HSE06-D3//r2SCAN+rVV10 run on ClF3 on clean α-Al2O3(0001), adsorbed as the whole molecule, 0.73 per square nanometre (remark: not checked against measurements; at best metastable, as a reacted form is lower in r2SCAN+rVV10) finished: adsorption energy (negative if bound) = -1.11 eV
HISS run on HfSiO4 (space group #141), V_Si defect, μ_tot(q = +2) = 4 μB, μ_tot(q = +1) = 3 μB, q = +1 in a metastable atomic configuration (remark: the same atoms are lower as another defect; such values missed their lab check) finished: emission width at 0 K (electron capture at charge +2) = 0.55 eV